Crystal	System	Method	Remark	Result
shorted metal-ferroelectric-metal structure of Pca2_1 ZrO2(001) with Cr(110) as top and bottom electrodes	8 cation planes thick, bcc Cr strained to fit the film, abrupt single-domain model, polarization counted from cubic fluorite	LDA on r²SCAN+rVV10 geometries	the same calculation in r2SCAN+rVV10 missed its lab check; includes any change in the interface's bonding	n-type SBH difference between polarization states (away from minus toward the electrode) 0.15 eV
a shorted capacitor of polar (Pca21) HfO2 (001) between Mo(110) electrodes	8 cation planes thick, bcc Mo strained to fit the film, abrupt single-domain model, polarization counted from cubic fluorite, with 1 O added for each outermost cation at its top interface, at the bottom electrode	RPBE on r²SCAN+rVV10 geometries	the same calculation in r2SCAN+rVV10 missed its lab check; includes any change in the interface's bonding	n-type SBH difference between polarization states (away from minus toward the electrode) -0.43 eV
shorted metal-ferroelectric-metal structure of Pca2_1 ZrO2(001) with Mo(110) as top and bottom electrodes	8 cation planes thick, bcc Mo strained to fit the film, abrupt single-domain model, polarization counted from cubic fluorite, with 1/2 N added for each outermost cation at its top interface, at the top electrode	r²SCAN+rVV10	this method missed its lab check; includes any change in the interface's bonding	n-type SBH difference between polarization states (away from minus toward the electrode) 0.68 eV; screening length λ_eff 0.062 Å
ferroelectric Pca2_1 Hf0.5Zr0.5O2(001) film sandwiched between Ta-terminated TaN(111) electrodes under short-circuit conditions	8 cation planes thick, ordered alloy, rock-salt TaN strained to fit the film, abrupt single-domain model, polarization counted from cubic fluorite, with 1 O added for each outermost cation at its top interface, at the top electrode	spin-polarized r²SCAN+rVV10 on geometries relaxed without spin	the same calculation in r2SCAN+rVV10 missed its lab check; an electrode reconstructed; includes any change in the interface's bonding	n-type SBH difference between polarization states (away from minus toward the electrode) 0.19 eV
a shorted capacitor of polar (Pca21) Hf0.5Zr0.5O2 (001) between N-ended TiN(111) electrodes	8 cation planes thick, ordered alloy, rock-salt TiN strained to fit the film, abrupt single-domain model, polarization counted from cubic fluorite, with 1 O added for each outermost cation at its top interface, at the bottom electrode	spin-polarized r²SCAN+rVV10 on geometries relaxed without spin	the same calculation in r2SCAN+rVV10 missed its lab check; an electrode reconstructed; sensitive to spin; includes any change in the interface's bonding	n-type SBH difference between polarization states (away from minus toward the electrode) -2.25 eV
a shorted capacitor of tetragonal (P4mm) PbTiO3 (001) on SrO-ended SrRuO3(001) and under Pd(001)	17 cation planes thick, ending in TiO2, cubic perovskite SrRuO3 and fcc Pd strained to fit the film, abrupt single-domain model, at the top electrode	PBEsol on r²SCAN+rVV10 geometries	the same calculation in r2SCAN+rVV10 missed its lab check; sensitive to spin; a band edge is near the Fermi level in r2SCAN+rVV10, so carriers may spill into the film; carriers spilled into the film in r2SCAN+rVV10, so barriers and fields reflect a pinned band edge, not the interface; includes any change in the interface's bonding	n-type SBH difference between polarization states (away from minus toward the electrode) 0.84 eV
wurtzite Al0.67Sc0.33N(0001) capacitor with short-circuited Mo(110) electrodes	8 cation planes thick, ordered alloy with zigzag chains of the rarer cation, bcc Mo strained to fit the film, abrupt single-domain model, with 1 N removed and 1 O added for each outermost cation at its top interface, at the top electrode	TASK on r²SCAN+rVV10 geometries	the same calculation in r2SCAN+rVV10 missed its lab check; includes any change in the interface's bonding	n-type SBH difference between polarization states (away from minus toward the electrode) 0.08 eV
shorted metal-ferroelectric-metal structure of Pca2_1 Hf0.5Zr0.5O2(001) with Mo(110) as top and bottom electrodes	8 cation planes thick, ordered alloy, bcc Mo strained to fit the film, abrupt single-domain model, polarization counted from cubic fluorite, with Zr in place of all the outermost cations at its top interface, at the bottom electrode	LDA on r²SCAN+rVV10 geometries	the same calculation in r2SCAN+rVV10 missed its lab check; includes any change in the interface's bonding	n-type SBH difference between polarization states (away from minus toward the electrode) 0.14 eV
polar o-phase (Pca21) Hf0.5Zr0.5O2 (001) layer between two grounded Si-terminated CoSi2 (001) contacts	8 cation planes thick, ordered alloy, fluorite-type CoSi2 strained to fit the film, abrupt single-domain model, polarization counted from cubic fluorite, with 1/2 F added for each outermost cation at its top interface, at the bottom electrode	TASK on r²SCAN+rVV10 geometries	the same calculation in r2SCAN+rVV10 missed its lab check; the electrode is strained by up to 5.1%; an electrode reconstructed; includes any change in the interface's bonding	n-type SBH difference between polarization states (away from minus toward the electrode) -0.06 eV
wurtzite ZnO(0001) capacitor with short-circuited Ag(111) electrodes	8 cation planes thick, fcc Ag strained to fit the film, abrupt single-domain model	r²SCAN+rVV10	this method missed its lab check; sensitive to the k-mesh; a band edge is near the Fermi level in r2SCAN+rVV10, so carriers may spill into the film; includes any change in the interface's bonding	n-type SBH difference between polarization states (away from minus toward the electrode) 0.35 eV; screening length λ_eff 0.018 Å
short-circuited Pt(001)/PbTiO3(001)/Pt(001) capacitor with a tetragonal P4mm film	17 cation planes thick, ending in PbO, fcc Pt strained to fit the film, abrupt single-domain model, with Ba in place of all the outermost cations at its top interface, at the top electrode	TASK on r²SCAN+rVV10 geometries	the same calculation in r2SCAN+rVV10 missed its lab check; carriers spilled into the film in r2SCAN+rVV10, so barriers and fields reflect a pinned band edge, not the interface; includes any change in the interface's bonding	n-type SBH difference between polarization states (away from minus toward the electrode) 1.88 eV
a shorted capacitor of wurtzite Al0.67Sc0.33N (0001) on Pt(111) and under Zr-ended ZrN(111)	8 cation planes thick, ordered alloy with zigzag chains of the rarer cation, fcc Pt and rock-salt ZrN strained to fit the film, abrupt single-domain model, at the top electrode	PBEsol with a finer k-mesh on r²SCAN+rVV10 geometries	the same calculation in r2SCAN+rVV10 missed its lab check; a band edge may be pinned at the Fermi level; includes any change in the interface's bonding	n-type SBH difference between polarization states (away from minus toward the electrode) 0.49 eV
shorted metal-ferroelectric-metal structure of Pca2_1 Hf0.5Zr0.5O2(001) with Au(111) as top and bottom electrodes	8 cation planes thick, ordered alloy, fcc Au strained to fit the film, abrupt single-domain model, polarization counted from cubic fluorite	PBEsol on r²SCAN+rVV10 geometries	the same calculation in r2SCAN+rVV10 missed its lab check; an electrode reconstructed; includes any change in the interface's bonding	n-type SBH difference between polarization states (away from minus toward the electrode) -0.10 eV
a shorted capacitor of wurtzite Al0.86B0.14N (0001) between Ta-ended TaN(111) electrodes	8 cation planes thick, ordered alloy with zigzag chains of the rarer cation, rock-salt TaN strained to fit the film, single domain	PBEsol on r²SCAN+rVV10 geometries	the same calculation in r2SCAN+rVV10 missed its lab check; an interface reacted; includes any change in the interface's bonding	n-type SBH difference between polarization states (away from minus toward the electrode) -0.09 eV
a shorted capacitor of polar (Pca21) HfO2 (001) between W(110) electrodes	8 cation planes thick, bcc W strained to fit the film, abrupt single-domain model, polarization counted from cubic fluorite, with 1/2 O added for each outermost cation at its top interface, at the top electrode	r²SCAN+rVV10	this method missed its lab check; includes any change in the interface's bonding	n-type SBH difference between polarization states (away from minus toward the electrode) -0.12 eV; screening length λ_eff -0.009 Å
wurtzite Al0.86B0.14N(0001) capacitor with short-circuited Ta(111) electrodes	8 cation planes thick, ordered alloy with zigzag chains of the rarer cation, bcc Ta strained to fit the film, single domain	PBEsol with a finer k-mesh on r²SCAN+rVV10 geometries	the same calculation in r2SCAN+rVV10 missed its lab check; an electrode reconstructed; an interface reacted; includes any change in the interface's bonding	n-type SBH difference between polarization states (away from minus toward the electrode) 0.33 eV
shorted metal-ferroelectric-metal structure of Pca2_1 Hf0.5Zr0.5O2(001) with W(110) as top and bottom electrodes	8 cation planes thick, ordered alloy, bcc W strained to fit the film, abrupt single-domain model, polarization counted from cubic fluorite, with 1 O added for each outermost cation at its top interface, at the bottom electrode	LDA on r²SCAN+rVV10 geometries	the same calculation in r2SCAN+rVV10 missed its lab check; includes any change in the interface's bonding	n-type SBH difference between polarization states (away from minus toward the electrode) -0.50 eV
shorted capacitor of tetragonal (P4mm) BaTiO3 (001) between Ru(0001) electrodes	11 cation planes thick, ending in TiO2, hcp Ru strained to fit the film, abrupt single-domain model	LDA on r²SCAN+rVV10 geometries	the same calculation in r2SCAN+rVV10 missed its lab check; carriers spilled into the film in r2SCAN+rVV10, so barriers and fields reflect a pinned band edge, not the interface; includes any change in the interface's bonding	n-type SBH difference between polarization states (away from minus toward the electrode) 0.25 eV
wurtzite Al0.67Sc0.33N(0001) capacitor with short-circuited Pt(111) electrodes	8 cation planes thick, ordered alloy with zigzag chains of the rarer cation, fcc Pt strained to fit the film, abrupt single-domain model, with Sc in place of all the outermost cations at its top interface, at the bottom electrode	PBEsol with a finer k-mesh on r²SCAN+rVV10 geometries	the same calculation in r2SCAN+rVV10 missed its lab check; a band edge may be pinned at the Fermi level; includes any change in the interface's bonding	n-type SBH difference between polarization states (away from minus toward the electrode) -0.14 eV
wurtzite AlN(0001) capacitor with short-circuited Al(111) electrodes	12 cation planes thick, fcc Al strained to fit the film, abrupt single-domain model	PBEsol with a finer k-mesh on r²SCAN+rVV10 geometries	the same calculation in r2SCAN+rVV10 missed its lab check; an electrode reconstructed; includes any change in the interface's bonding	n-type SBH difference between polarization states (away from minus toward the electrode) -0.11 eV
Pca21 HfO2(001) capacitor with NiO2-terminated LaNiO3(001) electrodes under short-circuit boundary conditions	8 cation planes thick, cubic perovskite LaNiO3 strained to fit the film, abrupt single-domain model, polarization counted from cubic fluorite	PBEsol on r²SCAN+rVV10 geometries	the same calculation in r2SCAN+rVV10 missed its lab check; the electrode is strained by up to 6.6%; an electrode reconstructed; sensitive to spin; a band edge is near the Fermi level in r2SCAN+rVV10, so carriers may spill into the film; includes any change in the interface's bonding	n-type SBH difference between polarization states (away from minus toward the electrode) 0.03 eV
Ru(0001)/w-AlN(0001)/Ru(0001) junction in short circuit	8 cation planes thick, hcp Ru strained to fit the film, abrupt single-domain model, with 1/3 N removed for each outermost cation at its top interface, at the bottom electrode	RPBE on r²SCAN+rVV10 geometries	the same calculation in r2SCAN+rVV10 missed its lab check; a band edge may be pinned at the Fermi level; includes any change in the interface's bonding	n-type SBH difference between polarization states (away from minus toward the electrode) -0.26 eV
ferroelectric Pca2_1 ZrO2(001) film sandwiched between Ti-terminated TiN(111) electrodes under short-circuit conditions	8 cation planes thick, rock-salt TiN strained to fit the film, abrupt single-domain model, polarization counted from cubic fluorite, with 1/2 O removed and 1/2 F added for each outermost cation at its top interface, at the bottom electrode	spin-polarized r²SCAN+rVV10 on geometries relaxed without spin	the same calculation in r2SCAN+rVV10 missed its lab check; a band edge is near the Fermi level in r2SCAN+rVV10, so carriers may spill into the film; electrons in the film probably pin an interface's barrier; includes any change in the interface's bonding	n-type SBH difference between polarization states (away from minus toward the electrode) 0.61 eV
KNbO3(001) thin-film capacitor (polar tetragonal P4mm phase) with Ru-terminated RuAl(001) electrodes at zero bias (short circuit)	16 cation planes thick, ending in NbO2 below and KO above, CsCl-type RuAl strained to fit the film, abrupt single-domain model, at the top electrode	spin-polarized r²SCAN+rVV10 on geometries relaxed without spin	the same calculation in r2SCAN+rVV10 missed its lab check; the electrode is strained by up to 5.8%; sensitive to the k-mesh; carriers spilled into the film in r2SCAN+rVV10, so barriers and fields reflect a pinned band edge, not the interface; includes any change in the interface's bonding	n-type SBH difference between polarization states (away from minus toward the electrode) 0.34 eV